HSE06-D3(BJ)//r²SCAN+rVV10 gives the reaction [C6H6N]* + ZrCl4 → Cl* + [C6H6N]ZrCl3 at a full inhibitor layer of aniline (bound by aniline + OH* → C6H6N* + H2O; 4.2 per nm²) on amorphous HfO2 surface with an OH density of 6.7 nm⁻² (1.19 nm² surface unit cell) (remark: not checked against measurements; one patch of a glass that a learned potential made) a transition-state energy (relative to the separated reactants) of 0.59 eV, an activation barrier (from the adsorbed state) of 1.31 eV, a reaction energy (from the separated reactants to the adsorbed products) of -1.07 eV and a reaction energy (from the separated reactants to the separated products) of 0.03 eV.

RPBE//r²SCAN+rVV10 gives the reaction NiCp2 → C10H9Ni* + H* (by C-H scission, with the H going to the surface's N; NiCp2 = bis(cyclopentadienyl)nickel) on bare TiN(100) (1.16 nm² cell) (remark: r2SCAN+rVV10 missed its lab check on barriers; a higher saddle may lie on the way; a lower path may exist) a transition-state energy (relative to the separated reactants) of 1.47 eV.

rev-vdW-DF2//r²SCAN+rVV10 gives the reaction Ta(NMe2)5 → Ta(NMe2)4* + NMe2* (Ta(NMe2)5 = pentakis(dimethylamido)tantalum) at a full inhibitor layer of aniline (bound by aniline → C6H6N* + ½ H2; 2.7 per nm²) on clean (110) surface of tungsten (1.48 nm² surface unit cell) (remark: not checked against measurements) a transition-state energy (relative to the separated reactants) of 1.89 eV, an activation barrier (from the adsorbed state) of 2.78 eV and a shift of the transition-state energy by the inhibitor (inhibited less uninhibited surface, each at its best site) of 3.93 eV.

rev-vdW-DF2//r²SCAN+rVV10 gives the reaction [C8H17S]* + Ru(EtCp)2 → EtCp* + [C8H17S]Ru(EtCp) (Ru(EtCp)2 = bis(ethylcyclopentadienyl)ruthenium) at a full inhibitor layer of 1-octanethiol (bound by OctSH → C8H17S* + ½ H2; 5.7 per nm²) on clean (0001) surface of ruthenium (1.57 nm² surface unit cell) (remark: not checked against measurements; an inhibitor lifts off the surface, over an unknown barrier; from a constrained structure, not a true saddle) a transition-state energy (relative to the separated reactants) of 7.98 eV and an activation barrier (from the adsorbed state) of 8.35 eV.